compound	symmetry	system	theory	remark	result
Zr6AlAs2(10-10) slab	No. 189	6.3 Å film	r²SCAN	-	mean nearest-neighbour distance 2.757 Å; height difference between the highest and lowest nuclei in the film 4.605 Å; shortest interatomic contact 2.720 Å
CaCo2B2N(100) slab	No. 139	6.9 Å film	r²SCAN	-	mean nearest-neighbour distance 1.789 Å; height difference between the highest and lowest nuclei in the film 5.444 Å; shortest interatomic contact 1.369 Å
CsPdBr3	C2/m	(010) surface, 5.4 Å film	HSE	-	mean nearest-neighbour distance 2.684 Å; height difference between the highest and lowest nuclei in the film 3.457 Å; shortest interatomic contact 2.421 Å
CsAgBr2	-	thin film exposing the (100) face, about 10 Å thick, with Cu for the outermost Ag	GGA-PBEsol	-	mean nearest-neighbour distance 2.755 Å; distance between the outermost atomic planes 7.833 Å; distance from a substituted site to the nearest host atom in the film 2.305 Å
MgY4Te5	I4/m	(100) surface, 9.6 Å film	r²SCAN	-	mean nearest-neighbour distance 2.946 Å; height difference between the highest and lowest nuclei in the film 9.364 Å; shortest interatomic contact 2.788 Å
In2Sn7	P-31m	(0001) surface, 8.6 Å film	GGA-PBEsol	-	mean nearest-neighbour distance 3.235 Å; height difference between the highest and lowest nuclei in the film 5.244 Å; shortest interatomic contact 3.234 Å
Sc2TeSe(11-20) slab	No. 194	3.9 Å film	r²SCAN	-	mean nearest-neighbour distance 2.688 Å; height difference between the highest and lowest nuclei in the film 3.126 Å; shortest interatomic contact 2.630 Å
K2HgSnSe4(001) slab	No. 121	10.4 Å film	HSE	-	mean nearest-neighbour distance 2.734 Å; height difference between the highest and lowest nuclei in the film 9.765 Å; shortest interatomic contact 2.484 Å
In8Te2Se3S3	Cm	sheet, 2 layers	r2SCAN+D3(BJ)	-	mean nearest-neighbour distance 2.628 Å; distance between the outermost atomic planes 14.18 Å; average layer spacing d_avg 8.513 Å
cesium metavanadate (CsVO3)	No. 57	(010) slab, 6.1 Å film	r²SCAN	-	mean nearest-neighbour distance 1.975 Å; height difference between the highest and lowest nuclei in the film 4.845 Å; shortest interatomic contact 1.637 Å
BaAu2InSn	-	(100) film, about 9 Å thick, with Pd for the outermost Au	GGA-PBEsol	-	mean nearest-neighbour distance 2.824 Å; distance between the outermost atomic planes 7.121 Å; distance from a substituted site to the nearest host atom in the film 2.610 Å
Cd4SnSe5(001) slab	No. 139	14.2 Å film	r²SCAN	-	mean nearest-neighbour distance 2.786 Å; height difference between the highest and lowest nuclei in the film 11.65 Å; shortest interatomic contact 2.756 Å
PuMn2Si2(100) slab	No. 139	3.8 Å film	GGA-PBEsol	doubtful	mean nearest-neighbour distance 2.087 Å; height difference between the highest and lowest nuclei in the film 2.042 Å; shortest interatomic contact 1.969 Å
Sr2PtZn(100) slab	No. 11	17.3 Å film	r²SCAN	-	mean nearest-neighbour distance 2.857 Å; height difference between the highest and lowest nuclei in the film 15.40 Å; shortest interatomic contact 2.574 Å
perovskite rubidium copper trifluoride(100) slab	No. 140	5.9 Å film	r²SCAN	-	mean nearest-neighbour distance 2.031 Å; height difference between the highest and lowest nuclei in the film 5.287 Å; shortest interatomic contact 1.808 Å
HfRhSi(010) slab	No. 62	7.8 Å film	r²SCAN	-	mean nearest-neighbour distance 2.478 Å; height difference between the highest and lowest nuclei in the film 6.232 Å; shortest interatomic contact 2.316 Å